Task: estimate the a mean-field microkinetic model on optB88-vdW//rev-vdW-DF2 (worse than guessing on published processes) result for thermal atomic layer deposition of Rh on Rh(111) using [RhCl(CO)<sub>2</sub>]2 and SiH<sub>4</sub> (doses: 10 Pa for 2 s then 100 Pa for 10 s, with 5 s purges) (remark: this model missed its lab check; the model has no sink for the precursor's carbon, so any that stays limits growth; some by-products' volatility is assumed; unlimited, CVD-like growth from an endless supply of gas).
Answer: net GPC (Rh, 300 °C) 55 atoms/nm² and net GPC (Rh, 400 °C) 250 atoms/nm²